We ran PW6B95-D3(BJ)//ωB97X-D3(BJ) on the reaction of Sn(CH3)2(OH)2 with H2O to form Sn(CH3)(OH)3 and CH4 in the gas phase (remark: the same calculation in ωB97M-V missed its lab check on activation energies) and found that its enthalpy of activation at 298 K (singlet pathway, from separated reactants) is 124.3 kJ/mol.

We ran PBE0-D3(BJ)//ωB97X-D3(BJ) on the reaction of Sn(CH3)4 with PH3 to form Sn(CH3)3(PH2) and CH4 in the gas phase (remark: the same calculation in ωB97M-V missed its lab check on activation energies) and found that its enthalpy of activation at 298 K (singlet pathway, from separated reactants) is 207.5 kJ/mol.

When the gas-phase reaction MoO2Br2 + Si(NH2)(OSiH3)3 → MoO(OSi(OSiH3)3)(NH2)Br2 (second reactant: a molecular model of an amino group on oxide; surface modeled: silicon oxynitride) is calculated with ωB97M-V//ωB97X-D3(BJ) (remark: not checked against measurements; another of the model's groups binds in the highest saddle, which may lie too low), the enthalpy of activation at 298 K (singlet pathway, from separated reactants) is 9.3 kJ/mol.

When the gas-phase ligand exchange Al(CH3)2Cl + Si(CH3)3(N(CH3)2) → Al(N(CH3)2)(CH3)2 + SiCl(CH3)3 is calculated with PBE0-D3(BJ)//ωB97X-D3(BJ) (remark: not checked against measurements), the enthalpy of activation at 298 K (singlet pathway, from separated reactants) is 27.2 kJ/mol.

When the reaction of In(CH3)2I with HI to form In(CH3)I2 and CH4 in the gas phase is calculated with r2SCAN-D4//ωB97X-D3(BJ) (remark: the same calculation in ωB97M-V missed its lab check on activation energies), the enthalpy of activation at 298 K (singlet pathway, from separated reactants) is 14.5 kJ/mol.

When the gas-phase ligand-exchange reaction GeCl4 + SiF4 → GeCl3F + SiClF3 is calculated with r2SCAN-D4//ωB97X-D3(BJ) (remark: not checked against measurements), the enthalpy of activation at 298 K (singlet pathway, from separated reactants) is 158.0 kJ/mol.

We ran ωB97M-V//ωB97X-D3(BJ) on the oxidative addition IrCl(CO)3(g) + CH4(g) → IrH(CH3)Cl(CO)3(g) (remark: this method missed its lab check on activation energies) and found that its enthalpy of activation at 298 K (singlet pathway, from separated reactants) is 138.5 kJ/mol.

We ran ωB97M-V//ωB97X-D3(BJ) on the gas-phase abstraction Cu(P(CH3)3)(acac) + OH → Cu(P(CH2)(CH3)2)(acac) + H2O (acac: acetylacetonate) (remark: this method missed its lab check on activation energies) and found that its enthalpy of activation at 298 K (doublet pathway, from separated reactants) is -63.0 kJ/mol.

When the reaction of Si(NH2)(OCH3)3 with NH3 to form Si(NH2)2(OCH3)2 and CH3OH in the gas phase is calculated with PBE0-D3(BJ)//ωB97X-D3(BJ) (remark: the same calculation in ωB97M-V missed its lab check on activation energies), the enthalpy of activation at 298 K (singlet pathway, from separated reactants) is 93.6 kJ/mol.

When the gas-phase protolysis GaH2F + H2 → GaH3 + HF is calculated with PBE0-D3(BJ)//ωB97X-D3(BJ) (remark: the same calculation in ωB97M-V missed its lab check on activation energies), the enthalpy of activation at 298 K (singlet pathway, from separated reactants) is 88.2 kJ/mol.

We ran PW6B95-D3(BJ)//ωB97X-D3(BJ) on the reaction of Sn(CH3O)Cl3 with CH3OH to form Sn(CH3O)2Cl2 and HCl in the gas phase (remark: the same calculation in ωB97M-V missed its lab check on activation energies; the saddle lies below the separated products) and found that its enthalpy of activation at 298 K (singlet pathway, from separated reactants) is 43.4 kJ/mol.

We ran r2SCAN-D4//ωB97X-D3(BJ) on the gas-phase addition reaction of WOCl4 with HCOOH giving W(HCOO)(OH)Cl4 (remark: not checked against measurements) and found that its enthalpy of activation at 298 K (singlet pathway, from separated reactants) is 30.1 kJ/mol.